First-principles data

Within a hydrogen-like model (on r2SCAN+rVV10's band mass), an interstitial F atom (F$_{\mathrm{i}}$) in tetragonal CdSb$_2$ (space group I4$_1$22, No. 98) (remark: a hydrogen-like estimate) is found to have a position of the defect's donor level below E$_{CBM}$ of 0.00 eV and an ionization energy of the deepest defect level, measured from the nearer band edge of 0.00 eV.

An interstitial Ga atom (Ga$_{\mathrm{i}}$) in orthorhombic Mg$_2$CdSeS$_2$ (space group Cmc2$_1$, No. 36) was studied in r2SCAN+rVV10, against HSE06's band edges, where its position of the defect's donor level below E$_{CBM}$ equals 0.36 eV, its acceptor ionisation energy (E$_A$ − E$_V$) equals 3.08 eV and its ionization energy of the deepest defect level, measured from the nearer band edge equals 0.93 eV.

Within a hydrogen-like model (on r2SCAN's band mass), interstitial Br in CuHg2AlSe4 (space group I-4) (remark: a hydrogen-like estimate) is found to have a position of the defect's donor level below E$_{CBM}$ of 0.00 eV and an ionization energy of the deepest defect level, measured from the nearer band edge of 0.00 eV.

An interstitial P atom (P$_{\mathrm{i}}$) in InAs was studied in r2SCAN+rVV10, against HSE06's band edges, where its position of the defect's donor level below E$_{CBM}$ equals 0.03 eV and its ionization energy of the deepest defect level, measured from the nearer band edge equals 0.03 eV.

An interstitial P atom (P$_{\mathrm{i}}$) in orthorhombic Hg$_2$CdTe$_2$S (space group Cmc2$_1$, No. 36) was studied in a hydrogen-like model (on r2SCAN+rVV10's band mass) (remark: a hydrogen-like estimate), where its position of the defect's donor level below E$_{CBM}$ equals 0.00 eV.

An interstitial Co atom (Co$_{\mathrm{i}}$) in tetragonal ZnAl$_2$GeN$_4$ (space group I-42m, No. 121) was studied in r2SCAN, against HSE06's band edges, where its position of the defect's donor level below E$_{CBM}$ equals 1.17 eV, its acceptor ionisation energy (E$_A$ − E$_V$) equals 3.81 eV and its ionization energy of the deepest defect level, measured from the nearer band edge equals 1.88 eV.

Within r2SCAN, against HSE06's band edges, an interstitial Ni atom (Ni$_{\mathrm{i}}$) in GaN is found to have a position of the defect's donor level below E$_{CBM}$ of 1.17 eV and an ionization energy of the deepest defect level, measured from the nearer band edge of 1.26 eV.

Interstitial O (O$_{\mathrm{i}}$) in triclinic ordered Hf$_{0.5}$Ti$_{0.5}$O$_2$ (space group P-1, No. 2) was studied in r2SCAN, against HSE06's band edges, where its position of the defect's donor level below E$_{CBM}$ equals 3.66 eV, its acceptor ionisation energy (E$_A$ − E$_V$) equals 2.17 eV and its ionization energy of the deepest defect level, measured from the nearer band edge equals 2.17 eV.

Within r2SCAN, against HSE06's band edges, an interstitial Si atom (Si$_{\mathrm{i}}$) in cubic Sm$_3$Cu$_3$Sb$_4$ (space group I-43d, No. 220) (remark: 4f levels left out) is found to have a position of the defect's donor level below E$_{CBM}$ of 0.17 eV and an ionization energy of the deepest defect level, measured from the nearer band edge of 0.17 eV.

Within r2SCAN, against HSE06's band edges, S-site As (As$_{\mathrm{S}}$) in cubic ordered Mg$_{0.25}$Zn$_{0.75}$S (space group P-43m, No. 215) is found to have a position of the defect's donor level below E$_{CBM}$ of 2.95 eV, an acceptor ionisation energy (E$_A$ − E$_V$) of 1.52 eV and an ionization energy of the deepest defect level, measured from the nearer band edge of 1.52 eV.

Within a hydrogen-like model (on r2SCAN's band mass), an interstitial C atom (C$_{\mathrm{i}}$) in columbite-type SnO$_2$ (remark: a hydrogen-like estimate) is found to have a position of the defect's donor level below E$_{CBM}$ of 0.02 eV.

An interstitial Cd atom (Cd$_{\mathrm{i}}$) in rhombohedral ZrSnO$_3$ (space group R-3, No. 148) was studied in r2SCAN+rVV10, against HSE06's band edges, where its position of the defect's donor level below E$_{CBM}$ equals 2.17 eV, its acceptor ionisation energy (E$_A$ − E$_V$) equals 1.96 eV and its ionization energy of the deepest defect level, measured from the nearer band edge equals 0.98 eV.

Within r2SCAN+rVV10, against HSE06's band edges, Si-site Fe (Fe$_{\mathrm{Si}}$) in monoclinic SiSe$_2$ (space group P2$_1$/c, No. 14) is found to have a position of the defect's donor level below E$_{CBM}$ of 2.95 eV, an acceptor ionisation energy (E$_A$ − E$_V$) of 1.22 eV, an ionization energy of the deepest defect level, measured from the nearer band edge of 1.22 eV, a defect-related photoluminescence (PL) peak energy of 1.72 eV and a defect capture barrier E$_b$ (classical) of 2.41 eV.

Zr-site Sn (Sn$_{\mathrm{Zr}}$) in tetragonal Zr$_2$TiO$_6$ (space group P4$_2$/mnm, No. 136) was studied in r2SCAN, against HSE06's band edges, where its position of the defect's donor level below E$_{CBM}$ equals 3.73 eV, its acceptor ionisation energy (E$_A$ − E$_V$) equals 3.57 eV and its ionization energy of the deepest defect level, measured from the nearer band edge equals 0.63 eV.

An interstitial Na atom (Na$_{\mathrm{i}}$) in CaO was studied in a hydrogen-like model (on r2SCAN's band mass) (remark: a hydrogen-like estimate), where its position of the defect's donor level below E$_{CBM}$ equals 0.04 eV and its ionization energy of the deepest defect level, measured from the nearer band edge equals 0.04 eV.

An interstitial Ni atom (Ni$_{\mathrm{i}}$) in rhombohedral GeAs$_2$Se$_4$ (space group R-3m, No. 166) was studied in r2SCAN+rVV10, against HSE06's band edges, where its position of the defect's donor level below E$_{CBM}$ equals 0.66 eV and its ionization energy of the deepest defect level, measured from the nearer band edge equals 0.17 eV.